DFT results

bare CoSi2(111), ending in a Si-Co-Si trilayer, F atom (in CF2; bonded to C; one of 2 alike) of reacted CF3 (split into CF2 (on Co and Si) and F (on Si)), coverage 0.91 per nm²
functional: PBEsol ΔSCF on r²SCAN+rVV10 geometries
remark: not checked against measurements; other products may be lower
ΔBE(F 1s) vs. F bonded to H in HF(g) (adsorbate-free surface work function Φ added): -3.41 eV

surface reaction CH2C_ads → CH2_ads + C_ads at the Al-terminated (110) surface of Al3Ti
functional: r²SCAN+rVV10//rev-vdW-DF2
remark: the same calculation in rev-vdW-DF2 missed its lab check; the saddle has no imaginary mode on a rigid slab
forward activation barrier from the adsorbed reactant: 1.51 eV

Σ51 (551)/[1-10] symmetric tilt boundary of FCC Cu
functional: PBEsol
remark: the same calculation in r2SCAN missed its lab check
grain boundary energy per unit area: 0.832 J/m2

third intermediate in the aqueous cleavage of the Si-N bond of Si(NHSiH3)2F-NHSiH3 (a cluster model of silicon nitride) by F⁻, 3 further explicit waters, etchant at 1 mol/L, associative path; at this point: adduct
functional: ωB97M-V/SMD//B3LYP-D4
bond order (Wiberg) of the Si–N linkage to the departing fragment: 0.59
IAO charge on the central Si atom: 1.81 e
IAO-derived partial atomic charge on the N being displaced: -1.18 e
bond order (Wiberg) of the new Si–O linkage: 0.54

H* on clean Mo(110), coverage 0.89 per nm²
functional: RPBE
shortest bond from adsorbate H to surface Mo: 1.94 Å

stack of two identically oriented InSe monolayers with a lateral offset midway between those of AbbA BccB and AbbA CaaC, at -4% biaxial strain, sites lettered from the bottom, anions in capitals
functional: rev-vdW-DF2
remark: not checked against measurements; sensitive to the choice of valence shells
energy referenced to the AbbA BccB configuration: 15.27 meV per unit cell
vdW gap d_vdW (atomic plane to atomic plane): 3.206 Å

decomposition of surface-bound AlF3 to surface-bound AlF2 and fluorine adatom on Ru(0001)
functional: optB88-vdW//rev-vdW-DF2
remark: the same calculation in rev-vdW-DF2 missed its lab check
forward activation barrier from the adsorbed reactant: 1.04 eV
transition-state energy relative to the gas-phase reactant: -0.55 eV

InGaZnO4 (P2/m), P on the O site, Ga and Zn ordered in rows, charge +2, spin 1/2, on the O site with 2 Ga and 2 Zn at a mean 2.03 Å, about C1 symmetry, nucleus: O with 1 Ga at 1.97 Å and 3 In at 2.18 to 2.38 Å, 2.73 Å from the atom with the most spin
functional: HSE06
remark: this charge is never the stable one
p-orbital spin population in the atom's PAW sphere: 0.041 electrons

amorphous In-Zn mixed oxide with a molar In-to-Zn ratio of 1:3, Zn atom (bonded to 5 O at 2.00 to 2.15 Å), defect-free, quenched sample 4
functional: LAK on r²SCAN geometries
remark: such values missed their lab check; a learned potential made the glass
zinc-67 quadrupolar coupling C_Q: 13.6 MHz

non-crystalline SiO2 with 4.1 surface OH groups per square nanometer, reaction C8H11O2Si* + H* → C6H6 + C2H6O2Si* at a full inhibitor layer of trimethoxy(phenyl)silane (bound by SiPh(OMe)3 + H* → SiC8H11O2* + CH4O; 2.1 per nm²), 1.45 nm² cell
functional: transition-state theory on ωB97M-V//r²SCAN+rVV10
remark: r2SCAN+rVV10 missed its lab check on layers' densities and losses; one patch of a glass that a learned potential made; the slab has a lower form
forward Arrhenius activation energy at 250 °C: 1.81 eV
lg(k_forward/s⁻¹) at 250 °C: -5.0
log10(k_rev/s⁻¹) at 250 °C: -15.3
Arrhenius activation energy for desorption of the gaseous product at 250 °C: 0.40 eV
log10 of the desorption rate constant of the gaseous product in s⁻¹ at 250 °C: 11.0

surface reaction SiH3OC(CH3)(CHC(CH3)(O))(ads) → SiH2OC(CH3)(CHC(CH3)(O))(ads) + H(ads) on IrSi(011) with Si termination (b < a < c setting)
functional: harmonic transition-state theory on r²SCAN+rVV10//rev-vdW-DF2
remark: the same calculation in rev-vdW-DF2 missed its lab check on barriers; a lower, chelated state may have been missed; the saddle has no imaginary mode on a rigid slab; it probably has a faster way to split; the saddle is mainly another motion than the bond's breaking
log10 of the forward rate constant in s⁻¹ at 200 °C: 12.3
log10 of the forward rate constant in s⁻¹ at 300 °C: 12.3
log10 of the forward rate constant in s⁻¹ at 400 °C: 12.3

HfO2(-111) (monoclinic, hydroxylated, 2.3 terminal OH nm⁻² + 2.3 bridging OH nm⁻²), N atom (in C4H11HfN2; bonded to 2 C and Hf, and to Hf of the surface; N-C 1.47 to 1.48 Å, N-Hf 2.16 Å, N-surface Hf 2.55 Å) of the adsorbed product of the step O-Hf(NMe2)3* → O-Hf(NMe2)(NMeCH2)* + HNMe2 (earlier: Hf(NMe2)4 binds at O-H and loses NMe2 as HNMe2), coverage 0.76 per nm²
functional: r²SCAN ΔSCF on r²SCAN+rVV10 geometries
remark: its lab check passed, but had no case like this; the product may have lower forms
BE(N 1s) relative to E_vac of the surface prior to adsorption (single-line experimental calibration): 403.34 eV

arsenic dangling-bond site (2 Ga + 1 In back bonds) with extra H near the interface that Al2O3 forms with the (110) surface of In0.5Ga0.5As, 1.0 Å into the In0.5Ga0.5As from interface 2, the lower (110) face of In0.5Ga0.5As against Al2O3
functional: r2SCAN
remark: one site in one model; a lower structure may be missing; not checked against measurements
binding energy of H relative to a free H atom (positive if bound), charge state -1 before and after binding: 1.12 eV
E_bind(H) (relative to the isolated atom, εF at the VBM of In0.5Ga0.5As, positive if exothermic): 2.26 eV
energy released on binding a free H atom with the Fermi level in the middle of the In0.5Ga0.5As band gap: 2.16 eV
H binding energy relative to the gas-phase atom (positive when bound, electron chemical potential at the In0.5Ga0.5As CBM): 2.07 eV

NH3* → NH2* + H* on EtCp-precovered Ir(111) (1.9 EtCp/nm²), 1.61 nm² cell
functional: r²SCAN+rVV10//rev-vdW-DF2
remark: the same calculation in rev-vdW-DF2 missed its lab check on clean surfaces' barriers
forward activation barrier from the adsorbed reactant: 1.24 eV
transition-state energy relative to the separately adsorbed products: 0.91 eV

Heusler Pd2ZrAl, r2SCAN structure
functional: r²SCAN + Boltzmann transport with a constant relaxation time
remark: this method missed its lab check on Hall coefficients for a constant mean free path; the lattice has imaginary phonons at 295 K in one or more functionals
ordinary RH (295 K, B → 0): 0.307 ×10⁻¹⁰ m³/C

one Cd atom on free-standing graphene with a divacancy whose 4 rim atoms are replaced by N
functional: HSE06+rVV10 on r²SCAN+rVV10 geometries
remark: the same calculation in r2SCAN+rVV10 missed its lab check
binding strength at the deepest site, measured from the isolated atom (positive if bound): 2.01 eV
ETS (through-sheet penetration, free atom = 0): -1.33 eV
energy of the lowest-energy site referenced to the adatom on the pristine sheet: -1.83 eV
energy at the top of the pass-through path measured from the adatom state on the pristine monolayer: -1.15 eV

ZrO2 (polar orthorhombic Pca2₁) doped with B on 12.5% of the cation sublattice and charge-balanced by vacancies on 3.12% of O sites, stress-free, one quasi-random Zr28B4O62 cell, uniform polarization reversal through the tetragonal structure
functional: HSE06 on r²SCAN+rVV10 geometries
remark: not checked against measurements; the polar phase is strongly distorted; the band's highest image may be no saddle; the tetragonal structure is distorted
ferroelectric switching energy barrier: 67.6 meV per formula unit

SiGe (F-43m) at a substitutional C doping level of 2.2×10²⁰ cm⁻³ (Si-site dopant fraction x = 0.926%), ordered alloy, periodic array of neutral dopants, at the undoped r2SCAN lattice, no spin-orbit coupling
functional: LAK on r²SCAN geometries
remark: not checked against measurements
number of free charge carriers in the host bands per impurity atom: 0.00

bare, unpassivated (100) MgO, O atom (bonded to C; O-C 1.14 Å; one of 2 alike) of intact adsorbed W(CO)6, coverage 0.71 per nm²
functional: r²SCAN ΔSCF on r²SCAN+rVV10 geometries
remark: its lab check passed, but had no case like this
BE(O 1s) relative to E_vac of the surface prior to adsorption (single-line experimental calibration): 537.89 eV
O 1s binding energy shift relative to the substrate peak: 4.02 eV
O 1s XPS shift due to initial-state effects, measured from the substrate's own peak: 4.09 eV
final-state component of the O 1s CLS (referenced to the substrate line): -0.07 eV

corundum (Al2O3), P on the O site, charge -1, no free-carrier scattering, 1e20 defects/cm³, averaged over directions
functional: r²SCAN + T-matrix and Boltzmann transport
remark: this method missed its lab check on dopants that give free carriers; the defect's scattering is probably a little low
lattice thermal conductivity κL at 300 K for a boundary mean free path of 20 nm: 10.3 W m-1 K-1
lattice thermal conductivity κL at 300 K for a boundary mean free path of 100 nm: 16.1 W m-1 K-1
lattice thermal conductivity κL at 300 K for a boundary mean free path of 1000 nm: 23.8 W m-1 K-1

Al_i in amorphous Sc2O3, Fermi level at mid-gap
functional: r²SCAN+rVV10 on r²SCAN geometries
remark: not checked against measurements; a learned potential made the glass
equilibrium charge state: 3 e

individual Fe atom on a free-standing 1H-WSe2 membrane with a hole of one W atom and the six Se atoms bonded to it
functional: rev-vdW-DF2 on r²SCAN+rVV10 geometries
remark: the same calculation in r2SCAN+rVV10 missed its lab check; the empty opening is metastable
binding strength at the deepest site, measured from the isolated atom (positive if bound): 5.34 eV
energy of the lowest-energy site referenced to the adatom on the pristine sheet: -3.80 eV

H-covered GaN(0001), reaction H* + H* → H2(g) (recombinative desorption) at two neighbouring top atoms (In-H and Ga-H), H on three top atoms in four, 1.05 nm² cell
functional: r²SCAN+rVV10
d(H–H) at the TS (bond formed): 0.85 Å
TS bond length of the In–H bond that is cleaved: 2.28 Å
TS bond length of the Ga–H bond that is cleaved: 1.90 Å
lower bound on the TS imaginary frequency: 170 1/cm

bare (110) face of tungsten, reaction AlMe2(OiPr) → AlMe(OiPr)* + Me* (AlMe2(OiPr) = isopropoxodimethylaluminium) at a full inhibitor layer of butanethiol (bound by BuSH → C4H9* + S* + ½ H2; 2.7 per nm²), 1.48 nm² cell, gas at 10 Pa
functional: transition-state theory on optB88-vdW//r²SCAN+rVV10
remark: not checked against measurements; from a constrained structure, not a true saddle; the inhibitors move aside, over an unknown barrier; the top may be a constrained point on the way into the layer; with estimated vibrations
log10 k_fwd (k_fwd in s⁻¹, adsorbed reactant) at 250 °C: 9.1

gaseous HfCl3(OSiMe3)⁺, doublet, cation of: trichloro(trimethylsiloxo)hafnium
functional: ωB97X-D3(BJ)
length of the shortest bond between central Hf and ligand Cl: 2.305 Å
maximum centre-to-ligand Hf–Cl distance: 2.317 Å
Hf–O distance: 1.970 Å
smallest angle between two Hf–Cl bonds at the same Hf atom: 112 deg
maximum Cl-Hf-Cl angle: 113 deg
min ∠Cl-Hf-O: 102 deg

CaPd5 (P6/mmm), (10-10) top surface, current along [0001], single crystal with fully diffuse surfaces
functional: r²SCAN + a Boltzmann size-effect model
remark: not checked against measurements; its bulk resistivity comes from a calculation that missed its lab check
thin-film resistivity at 295 K and 5 nm thickness: 21.0 uOhm cm
thin-film resistivity at 295 K and 10 nm thickness: 18.7 uOhm cm
thin-film resistivity at 295 K and 20 nm thickness: 17.4 uOhm cm

amorphous oxide with a metal composition of In:Ga:Zn = 5:1:3, O atom (neighbours Zn at 1.89 Å (which has 4 O), In at 2.05 Å (5 O), In at 2.13 Å (5 O); 2.7 Å from the defect) at an O vacancy (charge +1; the missing O was bonded to 3 In and 1 Zn; nearest metals Zn at 1.8 Å, In at 2.2 Å, In at 2.3 Å, In at 2.5 Å and In at 3.6 Å)
functional: HSE06 on r²SCAN geometries
remark: a learned potential made the glass; it may ionize in a larger cell; this form is never the stable one in HSE06
s-orbital spin population in the atom's PAW sphere: 0.004 electrons
p-orbital spin population in the atom's PAW sphere: 0.022 electrons

the gas-phase reaction PtI → Pt + I
functional: a collision-limit estimate on ωB97M(2)//PBE0-D3(BJ)
remark: not checked against measurements; spin-orbit coupling is treated only roughly; a ground state's spin is unsure; the program warned about an electronic state
log₁₀ of the upper-bound high-pressure-limit rate coefficient in s⁻¹ at 200 °C: -10.9
log₁₀ of the upper-bound high-pressure-limit rate coefficient in s⁻¹ at 300 °C: -6.5
log₁₀ of the upper-bound high-pressure-limit rate coefficient in s⁻¹ at 400 °C: -3.4

the gas-phase dissociative electron attachment e⁻ + MgHCl → MgH + Cl⁻
functional: ωB97M-V//ωB97X-D3(BJ)
remark: not checked against measurements
thermodynamic threshold energy at 0 K: 1.36 eV

Li-Ga co-doped wurtzite ZnO with 8.33% Li and 8.33% Ga on the cation sites, stress-free, one quasi-random Zn40Li4Ga4O48 cell
functional: LDA
remark: not checked against measurements
static dielectric constant perpendicular to c at fixed strain: 9.36
static dielectric constant along c at fixed strain: 10.27

Hf2Ni2Sn (P42/mnm), r2SCAN structure
functional: PBEsol + Boltzmann transport with a constant mean free path
remark: not checked against measurements
orbital MR (B ⊥ I, Bλ = 100 T nm, three-axis average): 2.6 %
orbital MR (B ⊥ I, Bλ = 1000 T nm, three-axis average): 70 %
orbital contribution to the longitudinal magnetoresistance at Bλ = 100 T nm, averaged over x, y and z: 0.97 %
orbital contribution to the longitudinal magnetoresistance at Bλ = 1000 T nm, averaged over x, y and z: 18 %

Rh2 cluster adsorbed on monolayer WS2, unreacted with the surface
functional: HSE06+D3(BJ)//r²SCAN+rVV10
remark: the same calculation in r2SCAN+rVV10 missed its lab check
energy of the heaped or upright form less the flat-lying form: 1.39 eV